Compound, Symmetry, Theory, Remark, Energy of formation [eV per atom]
Cd3Al2P4, #15, r²SCAN, -, -0.29
Mn2Ta2CSi2, #139, HSE06, doubtful, -0.16